crystal, symmetry, functional, theoretical minimum vertical gap between the valence and conduction bands [eV], experiment
InSiTe3, R-3, HSE06 hybrid DFT, 1.36, -
CoNa2O4Sc, P2/m, HSE06 hybrid DFT, 3.78, -
BiMnMoTe4, R3m, r2SCAN+rVV10, 0.79, -
Cl6I5Nb, P-1, HSE06 hybrid DFT, 2.03, -
Ba2CaCl6, P-62m, HSE06 hybrid DFT, 5.42, -
CNO3Ta, C2/m, HSE06 hybrid DFT, 3.41, -
MnTe, F-43m, HSE06 hybrid DFT, 2.79, "MnTe (zincblende, F-43m): band gap 3.18 eV (film, 10 K)"
α-sodium tetraborate, -, HSE06 hybrid DFT, 6.55, -